Computed values

At the HSE06 + SOC level, holes in B-type Sc2O3 [C2/m] shows an absolute Seebeck coefficient S(T = 600 K) at doping level N = 1e+18 cm⁻³ of 725 μV K⁻¹, an absolute Seebeck coefficient S(T = 600 K) at doping level N = 1e+19 cm⁻³ of 527 μV K⁻¹, an absolute Seebeck coefficient S(T = 600 K) at doping level N = 1e+20 cm⁻³ of 333 μV K⁻¹ and an absolute Seebeck coefficient S(T = 600 K) at doping level N = 1e+21 cm⁻³ of 167 μV K⁻¹. According to HSE06 + SOC, hole transport in rhombohedral NaAsF6 (remark: The holes are so heavy that they may hop rather than move in bands, which the calculation assumes) has an absolute Seebeck coefficient S(T = 600 K) at doping level N = 1e+18 cm⁻³ of 982 μV K⁻¹, an absolute Seebeck coefficient S(T = 600 K) at doping level N = 1e+19 cm⁻³ of 784 μV K⁻¹, an absolute Seebeck coefficient S(T = 600 K) at doping level N = 1e+20 cm⁻³ of 585 μV K⁻¹ and an absolute Seebeck coefficient S(T = 600 K) at doping level N = 1e+21 cm⁻³ of 387 μV K⁻¹. At the r²SCAN + SOC level, hole transport in LiTaO3 [#63] shows an absolute Seebeck coefficient S(T = 600 K) at doping level N = 1e+18 cm⁻³ of 773 μV K⁻¹, an absolute Seebeck coefficient S(T = 600 K) at doping level N = 1e+19 cm⁻³ of 575 μV K⁻¹, an absolute Seebeck coefficient S(T = 600 K) at doping level N = 1e+20 cm⁻³ of 378 μV K⁻¹ and an absolute Seebeck coefficient S(T = 600 K) at doping level N = 1e+21 cm⁻³ of 196 μV K⁻¹. At the r²SCAN + SOC level, conduction-band electrons in CdSc2S4 thiospinel shows an absolute Seebeck coefficient S(T = 600 K) at doping level N = 1e+18 cm⁻³ of -438 μV K⁻¹, an absolute Seebeck coefficient S(T = 600 K) at doping level N = 1e+19 cm⁻³ of -246 μV K⁻¹ and an absolute Seebeck coefficient S(T = 600 K) at doping level N = 1e+20 cm⁻³ of -93 μV K⁻¹. At the r²SCAN + SOC level, holes in 2H-CuInO2 [P63/mmc] (remark: The undoped crystal's own electrons and holes change the coefficient by 10 μV/K or more up to 10¹⁹ per cm³ at 600 K and up to 10²⁰ at 900 K, and the second set's often at heavier doping and lower temperature too. Those values, of which some even have their sign reversed, hang on the gap, and on giving electrons and holes the same relaxation time. r2SCAN usually makes a gap too narrow. HSE06 gives these bands a gap of 1.68 eV) shows an absolute Seebeck coefficient S(T = 600 K) at doping level N = 1e+18 cm⁻³ of 249 μV K⁻¹, an absolute Seebeck coefficient S(T = 600 K) at doping level N = 1e+19 cm⁻³ of 648 μV K⁻¹, an absolute Seebeck coefficient S(T = 600 K) at doping level N = 1e+20 cm⁻³ of 463 μV K⁻¹ and an absolute Seebeck coefficient S(T = 600 K) at doping level N = 1e+21 cm⁻³ of 262 μV K⁻¹. At the HSE06 + SOC level, hole transport in Sr7Hf(BO3)6 [#148] (remark: The holes are so heavy that they may hop rather than move in bands, which the calculation assumes) shows an absolute Seebeck coefficient S(T = 600 K) at doping level N = 1e+18 cm⁻³ of 811 μV K⁻¹, an absolute Seebeck coefficient S(T = 600 K) at doping level N = 1e+19 cm⁻³ of 612 μV K⁻¹, an absolute Seebeck coefficient S(T = 600 K) at doping level N = 1e+20 cm⁻³ of 414 μV K⁻¹ and an absolute Seebeck coefficient S(T = 600 K) at doping level N = 1e+21 cm⁻³ of 215 μV K⁻¹. According to r²SCAN + SOC, holes in LiNiH3 [Pm-3m] (remark: The undoped crystal's own electrons and holes change the coefficient by 10 μV/K or more up to 10²¹ per cm³ at 300 K, up to 10²¹ at 600 K and up to 10²¹ at 900 K, and the second set's often at heavier doping and lower temperature too. Those values, of which some even have their sign reversed, hang on the overlap, and on giving electrons and holes the same relaxation time. r2SCAN can close a real gap. HSE06 gives these bands no gap) has an absolute Seebeck coefficient S(T = 600 K) at doping level N = 1e+18 cm⁻³ of -4 μV K⁻¹, an absolute Seebeck coefficient S(T = 600 K) at doping level N = 1e+19 cm⁻³ of -4 μV K⁻¹, an absolute Seebeck coefficient S(T = 600 K) at doping level N = 1e+20 cm⁻³ of -4 μV K⁻¹ and an absolute Seebeck coefficient S(T = 600 K) at doping level N = 1e+21 cm⁻³ of -4 μV K⁻¹. According to HSE06 + SOC, conduction-band electrons in ZnGa2Te3Se [#1] has an absolute Seebeck coefficient S(T = 600 K) at doping level N = 1e+18 cm⁻³ of -424 μV K⁻¹, an absolute Seebeck coefficient S(T = 600 K) at doping level N = 1e+19 cm⁻³ of -240 μV K⁻¹, an absolute Seebeck coefficient S(T = 600 K) at doping level N = 1e+20 cm⁻³ of -130 μV K⁻¹ and an absolute Seebeck coefficient S(T = 600 K) at doping level N = 1e+21 cm⁻³ of -67 μV K⁻¹.